First-principles data

Crystal & Symmetry & System & Functional & Volume [Å³ per atom] \\
\hline
AlCuNiRu & P4mm, tetragonal & +2% uniaxial strain along [001] & RPBE & 13 \\